crystal, symmetry, case, functional, remark, result
Rb2HI, #123, at 1 gigapascals, DFT (PBE), -, hole mass (harmonic mean over directions) 0.828 m_e
BaSrHf2O6, P4/mmm, -1% biaxial strain in the (001) plane, revTPSS, doubtful, hole mass (harmonic mean over directions) 1.202 m_e
KInF4, I4/mcm, -, DFT (PBE), doubtful, hole mass (harmonic mean over directions) 3.817 m_e
ScGaAlN3, #107, -1.5% [110] uniaxial strain, DFT (PBE), -, "hole mass (harmonic mean over directions) 0.319 m_e; energy relative to the unstrained cell 1.952 meV/atom; uniaxial stress, positive in tension -4.130 GPa"
KLaTi2O6, #123, -, DFT (PBE), doubtful, hole mass (harmonic mean over directions) 1.485 m_e
hexagonal molybdenum ditelluride, -, -, r2SCAN+rVV10, -, hole mass (harmonic mean over directions) 1.348 m_e
SnGe5N8, #166, under biaxial strain of -2.4% in the (11-20) plane, DFT (r2SCAN), doubtful, hole mass (harmonic mean over directions) 1.057 m_e
lithium carbonate (Li2CO3), #15, -, DFT (PBE), doubtful, hole mass (harmonic mean over directions) 2.456 m_e
CsRb3Se6, #8, -, revPBE, -, hole mass (harmonic mean over directions) 1.627 m_e
alpha-NaOH, Cmcm, "+4.5% biaxial strain in the (001) plane, other dimensions held", PBEsol+D3(BJ), -, hole mass (harmonic mean over directions) 1.359 m_e
InGa3Al2P6, P-4m2, -, DFT (LDA), -, hole mass (harmonic mean over directions) 0.248 m_e
orthorhombic sodium tetrafluoroborate, -, -, DFT (r2SCAN), doubtful, hole mass (harmonic mean over directions) 6.034 m_e
TiGe2O6, C2, -3% biaxial strain in the (010) plane, DFT (r2SCAN), doubtful, hole mass (harmonic mean over directions) 4.203 m_e
InGaN2, #156, under biaxial strain of -1.2% in the (0001) plane, DFT (PBEsol), doubtful: the gap is so narrow that the bands may be inverted, hole mass (harmonic mean over directions) 0.156 m_e
Mg2ZrO4, Imma, -, DFT (PBE), doubtful, hole mass (harmonic mean over directions) 1.711 m_e
Lu2GaBiO6, #187, -, DFT (LDA), -, hole mass (harmonic mean over directions) 0.949 m_e